Computed values

## ordered Sr1.5Ca0.5GeS4 in No. 5
HSE06 results
density: 3.074 g/cm³
mean distance to the nearest neighbour: 2.420 Å
lattice constant a: 7.754 Å
lattice constant b: 12.46 Å
lattice constant c: 8.758 Å
β of the conventional cell: 115.9 °

## Ag3Cu in No. 129, zinc substituting for silver (Zn_Ag) (site 3 of 3), 1 of 24 replaced
optPBE-vdW results
density of states within about 0.4 eV of the Fermi level: 0.294 states/eV per atom

## D011 nickel trialuminide, silver substituting for nickel (Ag_Ni), 1 of 8 replaced
PET-OMat-S (machine-learned potential) results
substitution energy: 1.94 eV

## silver tricyanomethanide (AgC4N3) in No. 46, atomically thin sheet, 1 ML
LDA results
electron affinity: 2.81 eV

## SrGa4O7 in No. 15, tin substituting for gallium (Sn_Ga) (site 1 of 2), 1 of 8 replaced
WC results
remark: doubtful: it includes the strain energy of another functional's geometry
substitution energy: 2.14 eV

## BiSbSe3 in No. 31, atomically thin sheet, 1 ML
LDA results
remark: doubtful
ionization energy: 5.48 eV

## Sc3Zn4Al2 in No. 12, (010) face, d_slab = 8.6 Å
PBEsol results
surface energy: 1.63 J/m2

## TiMo3S2Se6 in No. 156, bismuth substituting for molybdenum (Bi_Mo) (site 2 of 3), 1 of 12 replaced
BEEF-vdW results
density of states within about 0.4 eV of the Fermi level: 0.310 states/eV per atom

## LaPdGe2Si, (100)-oriented film, ca. 11 Å thick, in the ordered crystal's own setting, outermost La sites occupied by Y
PBEsol+DMFT results
largest lasting moment of a d shell in the paramagnet: 0.023 μB
largest instantaneous moment of a d shell: 0.781 μB
mass enhancement of the quasiparticles: 1.004

## Sc4Pd2Al in No. 166, (0001) face, d_slab = 22.0 Å
LDA results
density of states within about 0.2 eV of the Fermi level: 0.814 states/eV per atom

## Sc3GaO6 in No. 36
DD-RSH-CAM results
computed widest gap near the Fermi level: 7.077 eV
computed gap between filled and empty levels: 7.077 eV

## Hf5Ta2C7 in P-1, neutral Hf-on-Ta antisite, 28-atom cell
r2SCAN results
density of states within about 0.4 eV of the Fermi level: 0.168 states/eV per atom

## Ir2PdGa3 in No. 123, (101) face, d_slab = 14.0 Å
HSE06 results
computed band gap: 0.00 eV

## platinum (Pt), (10-10)-oriented film, roughly 10 angstroms thick
HSE06 results
computed band gap: 0.00 eV

## Hf2Zr2S3Se5 in P1
optB88-vdW results
computed widest gap near the Fermi level: 0.314 eV
computed gap between filled and empty levels: 0.314 eV

## Sn2AsTe in P-3m1, P substituting for Te (site 2 of 2), 1 in 9
r2SCAN results
density of states within about 0.4 eV of the Fermi level: 0.437 states/eV per atom

## TaSn4S6Se4 in No. 156, bismuth substituting for tin (Bi_Sn) (site 2 of 4), 1 of 12 replaced
HSE06+D3(BJ) results
density of states within about 0.4 eV of the Fermi level: 0.156 states/eV per atom

## AgCu2 in I4/mmm, (101) surface, 10.6 Å film
r2SCAN results
mean distance to the nearest neighbour: 2.518 Å
distance between the film's outermost nuclei: 9.150 Å
shortest distance between two atoms: 2.412 Å

## BiTeS in No. 12, (010) face, d_slab = 4.3 Å
PBEsol+D3 results
remark: doubtful: it includes the strain energy of another functional's geometry
surface energy: 0.51 J/m2

## Fe4ZnGa in No. 12, (110) face, d_slab = 7.0 Å
r2SCAN results
net magnetic moment: 1.68 μB/atom

## α-As2Te3 in C2/m, V substituting for Te (site 1 of 3), 16.7% V
BEEF-vdW results
remark: doubtful: the moment doesn't fit the electron count, so bands are partly filled on this k-mesh
net spin moment of the cell: 1.451 μB
largest spin moment on one atom: 1.485 μB

## CaMg2CdTeSe3 in No. 71
PBEsol results
hole mass (harmonic mean over directions): 0.459 m_e
shear modulus (Hill average): 32.04 GPa
Young's modulus (Hill average): 81.05 GPa
highest zone-centre vibration of the computed cell: 260.6 cm⁻¹
Poisson's ratio (Hill average): 0.265
longitudinal speed of sound in a polycrystal: 4.507 km/s

## AgHg2InS4 in No. 8, (010) face, d_slab = 10.3 Å
PBEsol results
surface energy: 0.28 J/m2

## Pt3TeS3Se2 in No. 156, antimony substituting for sulfur (Sb_S) (site 1 of 3), 1 of 12 replaced
rVV10 results
density of states within about 0.4 eV of the Fermi level: 0.306 states/eV per atom

## Ba2IrO6 in No. 186, neutral iridium vacancy (V_Ir), 54-atom cell, chemical potentials of the pure elements
PBEsol results
formation energy: 9.87 eV

## Hf6PtSe2 in P-62m, (10-10) surface, 19.2 Å film
HSE06 results
remark: doubtful: it includes the strain energy of another functional's geometry
surface energy: 1.20 J/m2

## TiPdZn2 in No. 216, neutral titanium vacancy (V_Ti), supercell size: 32 atoms
MS-B86bl results
density of states within about 0.4 eV of the Fermi level: 0.547 states/eV per atom

## Ta5Ru6Pt in No. 71, (001) face, d_slab = 6.3 Å
HSE06 results
remark: doubtful: it includes the strain energy of another functional's geometry
surface energy: 3.12 J/m2

## zinc sulfide (ZnS) in No. 8, cobalt substituting for zinc (Co_Zn) (site 2 of 5), 1 of 15 replaced
MS0 results
net spin moment of the cell: 3 μB
largest spin moment on one atom: 2.532 μB

## Zr8Cu in I4/mmm, (100) surface, 18.9 Å film
r2SCAN results
work function: 3.39 eV

## Ag2CuZn3 in No. 65, (010) face, d_slab = 6.3 Å
WC results
work function: 4.34 eV

## Mg4Zn3 in No. 176, (0001) face, d_slab = 9.2 Å
r2SCAN results
density of states within about 0.2 eV of the Fermi level: 0.332 states/eV per atom